Calculated properties

A Ga atom (bonded to 4 O; to 5 O without the defect; 2.38 Å from the defect) at interstitial H (charge +1; as a hydroxyl; nearest metals Zn at 2.2 Å, Ga at 2.4 Å, Zn at 2.6 Å, Zn at 2.7 Å and In at 2.7 Å) in amorphous InGaZnO4 cooled from the melt at 270 K/ps was studied in r2SCAN (remark: not checked against measurements; a learned potential made the glass; without the cell's charged background, about 0.2 eV higher per unit of positive charge; with the core hole its sign may differ), where its initial-state Ga 1s binding-energy shift (relative to its element's mean in the defect-free film) equals -0.20 eV and its initial-state Ga 1s binding-energy shift (relative to the same atom without the defect) equals 0.14 eV.

A Ga atom (bonded to 4 O; to 5 O without the defect; 2.25 Å from the defect) at an O vacancy (charge 0; the missing O was bonded to 2 In and 1 Ga; nearest metals In at 1.6 Å, In at 1.8 Å, Ga at 2.2 Å, Ga at 3.6 Å and Ga at 3.7 Å) in amorphous In-Ga oxide (In:Ga = 1:1) was studied in r2SCAN (remark: not checked against measurements; a learned potential made the glass; with the core hole its sign may differ), where its initial-state Ga 1s binding-energy shift (relative to its element's mean in the defect-free film) equals 0.41 eV and its initial-state Ga 1s binding-energy shift (relative to the same atom without the defect) equals 0.58 eV.

A Ga atom (bonded to 5 O; to 4 O without the defect; 2.99 Å from the defect) at an O vacancy (charge +2; the missing O was bonded to 2 In and 1 Ga; nearest metals In at 2.2 Å, In at 2.5 Å, Ga at 3.0 Å, Ga at 3.1 Å and In at 3.3 Å) in amorphous In-Ga-Zn oxide (In:Ga:Zn = 3:1:2) was studied in r2SCAN (remark: not checked against measurements; a learned potential made the glass; includes a lasting rearrangement of the glass; without the cell's charged background, about 0.2 eV higher per unit of positive charge; with the core hole its sign may differ), where its initial-state Ga 1s binding-energy shift (relative to its element's mean in the defect-free film) equals -0.16 eV and its initial-state Ga 1s binding-energy shift (relative to the same atom without the defect) equals -0.18 eV.

Within r2SCAN, a Ga atom (bonded to 5 O; 3.80 Å from the defect) at an O vacancy holding one H (charge -1; as H on metal; the missing O was bonded to 3 Ga; nearest metals Ga at 1.5 Å, Ga at 1.7 Å, Ga at 2.2 Å, Ga at 2.9 Å and Ga at 3.4 Å) in amorphous Ga2O3 (remark: not checked against measurements; a learned potential made the glass; metals trap two of the electrons, and in HSE06 such forms are almost never as stable as charge +1; includes a lasting rearrangement of the glass; without the cell's charged background, about 0.2 eV higher per unit of positive charge; with the core hole its sign may differ) is found to have an initial-state Ga 1s binding-energy shift (relative to its element's mean in the defect-free film) of -0.28 eV and an initial-state Ga 1s binding-energy shift (relative to the same atom without the defect) of -0.16 eV.

Within r2SCAN, a Ga atom (bonded to 4 O; 3.86 Å from the defect) at interstitial H (charge -1; as a hydroxyl; nearest metals Ga at 2.3 Å, Zn at 2.5 Å, Ga at 2.8 Å, Zn at 2.8 Å and Ga at 2.9 Å) in amorphous In-Ga-Zn oxide (In:Ga:Zn = 1:3:2) (remark: not checked against measurements; a learned potential made the glass; metals trap two of the electrons, and in HSE06 such forms are almost never as stable as charge +1; without the cell's charged background, about 0.2 eV higher per unit of positive charge; with the core hole its sign may differ) is found to have an initial-state Ga 1s binding-energy shift (relative to its element's mean in the defect-free film) of 0.07 eV and an initial-state Ga 1s binding-energy shift (relative to the same atom without the defect) of 0.09 eV.

Within r2SCAN, a Ga atom (neighbours O at 1.83, 1.87 and 1.91 Å; H at 1.53 Å; nearest metal Ga at 3.13 Å; 1.53 Å from the defect) at an O vacancy holding one H (charge -1; as H on metal; the missing O was bonded to 1 In, 2 Ga and 1 Zn; nearest metals Ga at 1.6 Å, In at 1.8 Å, Ga at 2.1 Å, Zn at 2.6 Å and Zn at 3.6 Å) in amorphous In-Ga-Zn oxide (In:Ga:Zn = 1:2:1) (remark: not checked against measurements; a learned potential made the glass; metals trap two of the electrons, and in HSE06 such forms are almost never as stable as charge +1; without the cell's charged background, about 0.2 eV higher per unit of positive charge; with the core hole its sign may differ) is found to have an initial-state Ga 1s binding-energy shift (relative to its element's mean in the defect-free film) of -0.43 eV and an initial-state Ga 1s binding-energy shift (relative to the same atom without the defect) of -0.33 eV.

Within r2SCAN, a Ga atom (bonded to 4 O; 3.01 Å from the defect) at an O vacancy holding one H (charge -1; as H on metal; the missing O was bonded to 2 Ga and 2 Zn; nearest metals Ga at 1.4 Å, Ga at 1.7 Å, Ga at 2.1 Å, Ga at 3.0 Å and Ga at 3.6 Å) in amorphous Ga-Zn oxide (Ga:Zn = 5:1) (remark: not checked against measurements; a learned potential made the glass; metals trap two of the electrons, and in HSE06 such forms are almost never as stable as charge +1; without the cell's charged background, about 0.2 eV higher per unit of positive charge; with the core hole its sign may differ) is found to have an initial-state Ga 1s binding-energy shift (relative to its element's mean in the defect-free film) of 0.31 eV and an initial-state Ga 1s binding-energy shift (relative to the same atom without the defect) of -0.08 eV.